Computed values

Compound, Space group, System, Functional, Result
trigonal Se, -, -, r2SCAN+D3(BJ), electron effective mass m* 0.22 m0
Mo1 Se8 Sn3, #164, -, HSE, calculated electronic band gap 0.0 eV
Hf1 Pt1 Se3 Te1, #156, -, TPSS, electronic density of states near the Fermi level (within about 0.2 eV) 0.196 states/eV per atom
Hf3 Nb4, #42, -0.5% axial strain in the [010] direction, GGA-PBE, volume 20 Å³ per atom